First-principles data

When cobalt sulfoantimonide (P2_13) is calculated with a thermal average over PBEsol's bands (fitted to HSE06's, with spin-orbit coupling), the electron conductivity effective mass (HSE06) is 1.516 mₑ and the hole transport effective mass m*_σ from HSE06 bands is 0.421 mₑ.

When CdZnSi2P4 (I-4) is calculated with a thermal average over PBEsol's bands (fitted to HSE06's, with spin-orbit coupling), the electron conductivity effective mass (HSE06) is 0.406 mₑ.